DFT results

Within r²SCAN, Bi1 Ca3 Cl3 O3 in Pnma is found to have a Fröhlich α (electrons) of 12.6 and an average longitudinal optical (LO) phonon energy of 30 meV.
Within r2SCAN+rVV10 and r2SCAN, yttrium(III) iodide in R-3 is found to have a Fröhlich α (electrons) of 3.20, a polaron binding energy for electrons of 69 meV, a valence-band Fröhlich constant of 2.76, a hole polaron stabilization energy of 59 meV and an average longitudinal optical (LO) phonon energy of 21 meV.